DFT results

scalar-relativistic PBE0 gives an isolated pair of neutral Fe and Ni atoms (lowest electronic state found, spin-unrestricted) (remark: unlike r2SCAN's) a net number of unpaired electrons at 2 Å of 6.